| Crystal | Space group | Method | Remark | E_mix (ref. HfRe2 and ZrRe2, both P63/mmc) [meV/atom] |
|---|---|---|---|---|
| trigonal Hf3ZrRe8 | P3m1 | AM05 | doubtful: it includes the strain energy of another functional's geometry | 0.037 |
| trigonal HfZr3Re8 | P3m1 | vdW-DF-C09 | doubtful: it includes the strain energy of another functional's geometry | -0.085 |